{"formula": "Al(C2H5)3(ads) → Al(C2H5)2(ads) + C2H5(ads) on Al3Ti(110) with Al termination", "xc": "harmonic transition-state theory on RPBE//rev-vdW-DF2", "remark": "it probably has a faster way to split; no saddle, as the path falls straight to the products; a reactant or product has no intact minimum; further bonds break past the saddle", "log10(k_rev/s⁻¹) at 300 °C, per site at unit coverages": 7.5}
{"formula": "the reaction CH3NHCH2* → CH3NHCH* + H* on Cu(111)", "xc": "optB88-vdW//rev-vdW-DF2", "remark": "not checked against measurements", "reaction energy with each species adsorbed separately [eV]": 0.51}
{"formula": "AlAs", "sg": "F-43m", "case": "intrinsic stacking fault on (111), under 2% tensile biaxial strain in the plane, repeated every 46 Å", "xc": "HSE06 on r2SCAN geometries", "remark": "not checked against measurements", "calculated band gap of the perfect crystal [eV]": 1.967}
{"formula": "copper dialuminide", "sg": "I4/mcm", "case": "Pd-for-Cu substitution", "xc": "r2SCAN", "Pd Bader charge [e]": -3.13, "Pd magnetic moment [μ_B]": 0.0, "Ω_rel [Å3]": 4.9, "minimum Pd-Cu distance [Å]": 2.49, "minimum Pd-Al distance [Å]": 2.58}
{"formula": "regular O site near the interface between amorphous In3GaZn2O8 and amorphous Al2O3 on top of it", "case": "2.3 Å into the amorphous In3GaZn2O8 from interface 1, total charge +1, reaction: O-H → H on another O, sought towards the channel's middle", "xc": "r2SCAN + harmonic transition-state theory", "remark": "one path at one site in one model; only H's modes are counted, with one too many at the saddle; no tunnelling; not checked against measurements", "deuterium kinetic isotope effect (k_H/k_D) for the backward reaction at 125 °C": 1.6, "deuterium kinetic isotope effect (k_H/k_D) for the backward reaction at 400 °C": 1.4}
{"formula": "O vacancy with two H inside, in amorphous InGaZnO (cation ratio In:Ga:Zn = 10:1:1)", "case": "mean over sites", "xc": "DD-PBE0 + transition-state theory with r2SCAN prefactors", "remark": "a learned potential made the glass; not checked against measurements; in r2SCAN it would probably ionise first at some sites", "log₁₀ Γ (Γ in s⁻¹), minimum-barrier H hop between metal sites, charge 0, T = 100 °C": -0.2, "log₁₀ Γ (Γ in s⁻¹), minimum-barrier H hop between metal sites, charge 0, T = 250 °C": 3.5, "log₁₀ Γ (Γ in s⁻¹), minimum-barrier H hop between metal sites, charge 0, T = 400 °C": 5.6}
{"formula": "cell of 8 TiO2 units in the α-PbO2 structure with 2 Ti exchanged for La and 2 O for Cl", "case": "lowest arrangement found, stress-free", "xc": "PBEsol", "remark": "the same calculation in r2SCAN+rVV10 missed its lab check; the rutile cell is probably only metastable; the rutile cell is partly reconstructed; the α-PbO2-type cell is partly reconstructed; these methods wrongly put other TiO2 phases below rutile; the α-PbO2-type cell's phonons weren't tested", "ΔE_tot w.r.t. the rutile-type phase [meV per formula unit]": -119.8}
{"formula": "sublimation Cu2(C14H25N2O)2(s) → Cu2(C14H25N2O)2(g) (C14H25N2O has SMILES COC(=NC1CCCCC1)[N-]C1CCCCC1)", "case": "molecular crystal, space group P21/c, 2 formula units per primitive cell", "xc": "rev-vdW-DF2", "remark": "this method missed its lab check on differences between like compounds; this functional's sublimation energies depend on the pseudopotentials", "vibrationless sublimation energy Δ_subE at 0 K [kJ/mol]": 211.5, "heat of sublimation at 298 K [kJ/mol]": 208.4, "cohesive energy of the crystal relative to unrelaxed molecules [kJ/mol]": 216.9, "negative of the intramolecular strain energy in the crystal [kJ/mol]": -5.4}
{"formula": "monoclinic ZrO2, space group P21/c, doped with boron (12.5% of cation sites) and containing 3.12% compensating oxygen vacancies", "case": "stress-free, one quasi-random Zr28B4O62 cell", "xc": "LDA", "one third of the trace of the static dielectric tensor at fixed strain": 17.1, "smallest principal static relative permittivity, strain-clamped": 15.0, "middle eigenvalue of the static dielectric tensor at fixed strain": 17.7, "highest principal component of the static clamped-strain permittivity": 18.6}
{"formula": "amorphous InZnO_x (In/Zn = 1/2)", "case": "O atom (neighbours Zn at 1.94 Å (which has 4 O), Zn at 1.97 Å (4 O), Zn at 2.07 Å (4 O), In at 2.14 Å (6 O)), defect-free, quenched sample 2", "xc": "r2SCAN", "remark": "not checked against measurements; a learned potential made the glass", "ΔE_B(O 1s, initial state) with respect to the pristine-film O average [eV]": 0.44}
{"formula": "clean (110) facet of W", "case": "reaction Hf(NEtMe)4 → C12H31HfN4* + H* (by C-H scission; Hf(NEtMe)4 = tetrakis(ethylmethylamido)hafnium) at a full inhibitor layer of 3-hexyne (bound by hexyne → C6H9* + ½ H2; 3.4 per nm²), 1.48 nm² cell", "xc": "r2SCAN+rVV10", "atoms-in-molecules (AIM) charge of the reacting C atom at the transition state [e]": -0.26, "atoms-in-molecules (AIM) charge of the reacting H atom at the transition state [e]": -0.19}
{"formula": "SiO2 (amorphous, low density)", "case": "one CO molecule, at one cell's bottleneck, in a ring of 9 Si and 9 O atoms, centred 2.6 Å from the nearest atom of the undisturbed glass, closest contact C to O 2.75 Å", "xc": "transition-state theory on r2SCAN+rVV10", "remark": "not checked against measurements; the glass is a bond-switching model; uncertain by an order of magnitude or more; a real film may be far more permeable", "cell-specific log10 permeability (mol/(m s Pa), dilute gas, T = 25 °C)": -13.6, "cell-specific log10 permeability (mol/(m s Pa), dilute gas, T = 200 °C)": -13.8, "cell-specific log10 permeability (mol/(m s Pa), dilute gas, T = 400 °C)": -13.9, "cell-specific log10 permeability (mol/(m s Pa), dilute gas, T = 900 °C)": -13.8}
{"formula": "scandium trialuminide", "sg": "Pm-3m", "case": "interstitial Cl atom, under 1 bar each of HCl and H2, if no compound forms", "xc": "r2SCAN+rVV10 on rescaled r2SCAN geometries", "remark": "not checked against measurements", "common logarithm of the equilibrium Cl-to-host atom ratio in solid solution at 100 °C": -60.5, "common logarithm of the equilibrium Cl-to-host atom ratio in solid solution at 400 °C": -35.2, "common logarithm of the equilibrium Cl-to-host atom ratio in solid solution at 800 °C": -23.5}
{"formula": "amorphous indium gallium zinc oxide with an atomic ratio of In:Ga:Zn = 1:3:6", "case": "Ga atom (bonded to 4 O; 2.50 Å from the defect) at interstitial H (charge +1; as a hydroxyl; nearest metals Zn at 2.4 Å, Ga at 2.4 Å, Ga at 2.5 Å, Ga at 2.5 Å and Zn at 2.6 Å)", "xc": "r2SCAN", "remark": "not checked against measurements; a learned potential made the glass; includes a lasting rearrangement of the glass; without the cell's charged background, about 0.2 eV higher per unit of positive charge; with the core hole its sign may differ", "ΔE_B(Ga 1s, initial state) with respect to the pristine-film Ga average [eV]": 0.24, "Ga 1s binding energy shift in the initial-state approximation, relative to the same atom without the defect [eV]": -0.04}
{"formula": "the reaction CH3C(CH2)OH* → CH2C(CH2)OH* + H* on Ni(111)", "xc": "RPBE//rev-vdW-DF2", "forward activation barrier from the adsorbed reactant [eV]": 0.88, "transition-state energy referenced to the vapor-phase reactant [eV]": 0.95}
{"formula": "pair of neutral Pd and Xe atoms in vacuum", "case": "lowest electronic state found, head-on collision, by centre-of-mass energy", "xc": "scalar-relativistic r2SCAN", "remark": "not checked against measurements", "minimum internuclear distance at a collision energy of 1 eV [Å]": 2.077, "minimum internuclear distance at a collision energy of 3 eV [Å]": 1.942, "minimum internuclear distance at a collision energy of 10 eV [Å]": 1.730, "minimum internuclear distance at a collision energy of 30 eV [Å]": 1.497, "minimum internuclear distance at a collision energy of 100 eV [Å]": 1.227, "minimum internuclear distance at a collision energy of 300 eV [Å]": 0.985}
{"formula": "amorphous HfO2 with 6.7 F per nm²", "case": "ligand transfer F* + Si(CH3)4 → CH3* + SiF(CH3)3, which hands CH3 to a top Hf atom (originally bonded to 5 F and 1 O), 1.19 nm² cell", "xc": "r2SCAN+rVV10", "remark": "one patch of a glass that a learned potential made; the surface is metastable, as it has a lower form", "C-Hf separation at the saddle point (bond formed in the reaction) [Å]": 2.35, "Si-F separation at the saddle point (bond formed in the reaction) [Å]": 1.86, "interatomic Si-C distance in the activated complex (bond cleaved by the reaction) [Å]": 2.37, "interatomic F-Hf distance in the activated complex (bond cleaved by the reaction) [Å]": 2.07, "minimum possible magnitude of the TS imaginary frequency [cm⁻¹]": 173}
{"formula": "clean (111) facet of Pt", "case": "tetrakis(dimethylamido)hafnium adsorbed, 1.07 nm² cell, gas at 10 Pa", "xc": "transition-state theory on rev-vdW-DF2//r2SCAN+rVV10", "remark": "this method missed its lab check on desorption; its electronic state is in doubt", "log10(equilibrium coverage) of the molecularly adsorbed species at 250 °C, as a fraction of sites and with reactions neglected": 0.0}
{"formula": "InGaZnO4 (amorphous, low density, 5.53 g/cm³)", "case": "In atom (bonded to 5 O and 1 H; to 5 O without the defect; 2.11 Å from the defect) at an O vacancy holding two H (charge 0; as two H on metals; the missing O was bonded to 3 In and 1 Ga; nearest metals Ga at 1.9 Å, In at 2.3 Å, In at 2.4 Å, In at 2.8 Å and In at 3.6 Å)", "xc": "r2SCAN", "remark": "not checked against measurements; a learned potential made the glass; includes a lasting rearrangement of the glass; with the core hole its sign may differ", "ΔE_B(In 1s, initial state) with respect to the pristine-film In average [eV]": -0.19, "In 1s binding energy shift in the initial-state approximation, relative to the same atom without the defect [eV]": 0.06}
{"formula": "Ir(211) slab with a C2H4 adsorbate layer", "case": "1.09 nm² cell", "xc": "RPBE//rev-vdW-DF2", "remark": "lies above a mixture of thinner and denser layers in rev-vdW-DF2", "ΔE_ads per adsorbate (mean, 4.6 nm^-2, negative = exothermic) [eV]": -0.83}
{"formula": "the reaction TaCp(CO)4(g) + 3 Al(CH3)3(g) + 28/11 H2(g) → Al3Ta(s) + CpH(g) + 27/22 C2H4(g) + 4 CO(g) + 72/11 CH4(g)", "xc": "ωB97M-V with measured sublimation enthalpies and rev-vdW-DF2's formation energy of the solid", "remark": "this method missed its lab check", "ΔH(298 K) of reaction [eV]": -1.49}
{"formula": "clean NiSi(010) surface (indexed in Pnma with b as the shortest axis)", "case": "surface Ni atom (bonded to 6 Si; 2.0 Å below the surface's top heavy atom; one of 4 alike)", "xc": "r2SCAN ΔSCF on r2SCAN+rVV10 geometries", "remark": "its lab check passed, but had no case like this; the thin slab distorts; the surface is metastable, as it has a lower form; its calibration, in a metal, may not carry over", "Ni 2p3/2 binding energy (referenced to the Fermi level, calibrated to one measured line) [eV]": 853.55}
{"formula": "a free-standing (001) film of 6 cation layers cut from α-PbO2-type (Pbcn) SnO2", "case": "indexed on a 4.7 × 5.7 × 5.2 Å cell, bare", "xc": "r2SCAN+rVV10", "remark": "this method missed its lab check", "bulk-referenced out-of-plane strain between cation planes 1 and 2 (labeled from the surface, two-face average) [%]": -0.3, "bulk-referenced out-of-plane strain between cation planes 2 and 3 (labeled from the surface, two-face average) [%]": 0.6, "bulk-referenced out-of-plane strain between cation planes 3 and 4 (labeled from the surface, two-face average) [%]": -0.1}
{"formula": "polar dissociation of an isolated WCl5(NH2) molecule to WCl5⁻ and NH2⁺ by electron impact", "xc": "r2SCAN-D4//ωB97X-D3(BJ)", "remark": "not checked against measurements", "0 K thermochemical threshold energy [eV]": 10.35}